Calculated properties

At the r2SCAN meta-GGA level, trigonal Ga₉NAs₈ in No. 157 shows a lowest zone-center optical phonon frequency (negative if imaginary) of 59.05 cm^-1.
At the r2SCANh level, trigonal Sn₃Be₃Se₄Te₂ in No. 156 shows a calculated lowest direct bandgap of 1.335 eV.